First-principles data

1. olivine cobalt(III) phosphate: PBEsol+SOC (remark: not the ground state) computed highest occupied to lowest unoccupied eigenvalue gap 0.000 eV
2. BiGaSr (Pnma, #62), neutral vacancy on the Bi sublattice, cell size N_atoms = 24: r²SCAN+SOC DOS near E_F (about ±0.4 eV) 0.259 states/eV per atom
3. Mg3ScNi4 (P4/mmm): DFT-r2SCAN lattice parameter along the a axis 3.099 angstrom, cell length c 11.85 angstrom, density 5.146 g/cm^3, average nearest-neighbor distance ⟨d_NN⟩ 2.639 angstrom, minimum distance between any two atoms 2.624 angstrom
4. ReZrSe₄ (P1̄, #2): rVV10 DOS near E_F (about ±0.4 eV) 0.512 states/eV per atom